With PBE0-D3(BJ)//ωB97X-D3(BJ), we obtain for the gas-phase dissociation SeMe(NiPr2) → Se(NiPr2) + CH3 (remark: not checked against measurements) a bond dissociation energy at 0 K of 2.07 eV. Calculations on a (10$\bar{1}$0)-oriented Pd$_{2}$Si surface [#189] (Fe2P-type structure, 16.8 Å slab, relaxed in the 1×1 cell, cut between atomic planes 1.49 Å apart, with Pd and Si outermost on one side and Pd on the other, on the side cut with Pd outermost, for the Si atom 0.15 Å below the outermost atom) with r²SCAN (remark: may depend on the slab's thickness; the slab may have begun to change phase, so it may depend on the thickness) yield an outward displacement from the bulk site of -0.08 Å, a lateral displacement from the bulk site of 0.19 Å, a Bader charge of 0.82 e and a shortest Si-Pd distance of 2.4 Å.